DFT results

K3LiV2F9 (C2/m)
functional: HSE06
calculated band-gap energy: 0.00 eV

Rb₃NaF₄ (I4/mmm)
functional: r2SCAN
electron occupation of the 4p subshell per rubidium atom: 6.0
occupied Rb 4p band center relative to the valence band maximum: -7.36 eV
electron occupation of the 2p subshell per fluorine atom: 5.8
occupied F 2p band center relative to the valence band maximum: -0.47 eV

K₂AgPuCl₈ (P1̄)
functional: r²SCAN+U
net spin moment: 0.00 Bohr magnetons per atom

Sr4Ag (Fdd2)
functional: r2SCAN
mean Bader effective charge QB of Sr: 0.62 e
mean Bader effective charge QB of Ag: -2.50 e